Computed values

With HSE06, we obtain for Zn<sub>2</sub>Pt<sub>3</sub>O<sub>8</sub> (space group C2/m) a calculated band gap of 2.74 eV. With HSE03, we obtain for a (110)-oriented α-zirconium monosilicide surface (space group Pnma) (6.6 Å film) a calculated band gap of 0.00 eV. When bulk ZrSi (B27, Pnma) is measured, the band gap is 0 eV (metallic, no gap). Calculations on GaNaPH (space group Cmc2<sub>1</sub>) with mTASK yield a calculated band gap of 3.46 eV. Calculations on GaIr<sub>2</sub>Ca<sub>2</sub> (space group Immm) with r2SCAN yield a calculated band gap of 0.00 eV. With r2SCAN, we obtain for a (11-20)-oriented BiGa<sub>4</sub>In surface (space group P6/mmm) (4.7 Å film) a calculated band gap of 0.00 eV. Calculations on marcasite-type nickel diselenide (space group Pnnm) with LDA yield a calculated band gap of 0.00 eV. Calculations on the (110) surface of Ta4Mo5 (space group I4/mmm) (20.3 Å film) with MS0 yield a calculated band gap of 0.00 eV. With PBEsol+DMFT, we obtain for a thin film exposing the (110) face of Co<sub>2</sub>Ir<sub>3</sub>W (about 8 Å thick (on the ordered crystal's own axes), with Ni for the outermost Co) a calculated band gap of 0.00 eV. With HSE06+D3(BJ), we obtain for a sheet of SbSe2 (space group P-3m1) (1 layer) a calculated band gap of 0.00 eV. With sX-LDA, we obtain for a (001)-oriented Sn<sub>2</sub>PdMg<sub>2</sub> surface (space group I4<sub>1</sub>/amd) (9.8 Å film) a calculated band gap of 0.00 eV. Calculations on In<sub>3</sub>La<sub>5</sub> (space group I4/mcm) with HSE06 yield a calculated band gap of 0.00 eV. With TM, we obtain for a sheet of WReSSe3 (space group Pmn21) (1 layer) a calculated band gap of 0.00 eV. Calculations on a (010)-oriented MoTaSi surface (space group Ima2) (12.0 Å film) with HSE06 yield a calculated band gap of 0.00 eV. With HSE03, we obtain for Mg2Ni10As3P (space group C2) a calculated band gap of 0.00 eV. Calculations on Al<sub>2</sub>Au<sub>2</sub>U (space group Cmme) with HSE06 (remark: not the ground state) yield a calculated band gap of 0.00 eV. With MS-B86bl, we obtain for Al<sub>2</sub>Cu<sub>2</sub>Ca (space group I4/mmm) a calculated band gap of 0.00 eV. With r2SCAN, we obtain for Ga<sub>3</sub>N<sub>2</sub>P (space group C2) a calculated band gap of 1.33 eV. With HSE06, we obtain for a (100) film of Ba3Sr2Pt (about 9 Å thick (on the ordered crystal's own axes)) a calculated band gap of 0.00 eV. Calculations on a (11-20) film of ScCuO2 (about 10 Å thick, with In for the outermost Sc) with HSE06 yield a calculated band gap of 2.04 eV. With r2SCAN, we obtain for a (100)-oriented Al<sub>2</sub>Pt<sub>5</sub>Mg surface (space group I4/mmm) (8.0 Å film) a calculated band gap of 0.00 eV. With HSE06, we obtain for Ag<sub>4</sub>Ca<sub>3</sub>BaSe<sub>2</sub>Te<sub>2</sub>F<sub>4</sub> (space group I4mm) a calculated band gap of 1.86 eV. Calculations on a thin film exposing the (100) face of AlZnZr<sub>2</sub> (about 11 Å thick ({110} on the underlying tetragonal axes), with Tl for the outermost Al) with AM05 yield a calculated band gap of 0.00 eV. With HSE06, we obtain for a (001) film of BaCaSn (about 10 Å thick, with Mg for the outermost Ba) a calculated band gap of 0.43 eV. Calculations on a (110)-oriented PtZr<sub>2</sub>Mg surface (space group P4mm) (7.0 Å film) with HSE06 yield a calculated band gap of 0.00 eV. With HSE06, we obtain for a (100)-oriented NiRh surface (space group I4<sub>1</sub>/amd) (3.6 Å film) a calculated band gap of 0.00 eV. Calculations on Cu<sub>4</sub>LaSi<sub>2</sub> (space group P2/m) with r2SCAN yield a calculated band gap of 0.00 eV. Calculations on a 2D slab of HfTeHI (space group R3m) (3 layers) with HISS+SOC yield a calculated band gap of 0.00 eV. With r2SCAN, we obtain for In<sub>3</sub>GaCo<sub>3</sub> (space group R-3m) a calculated band gap of 0.00 eV. Calculations on InCu<sub>2</sub>Lu<sub>2</sub> (space group P4/mbm) with AM05 yield a calculated band gap of 0.00 eV. With HSE06, we obtain for a (11-20)-oriented Li<sub>2</sub>KAs surface (space group R-3m) (11.0 Å film) a calculated band gap of 1.00 eV. With HSE06, we obtain for a (010)-oriented HgCd<sub>2</sub>SeTe<sub>2</sub> surface (space group Cmc2<sub>1</sub>) (3.9 Å film) a calculated band gap of 2.19 eV. With LDA, we obtain for Pb4SSeTe2 (space group #47) a calculated band gap of 0.00 eV.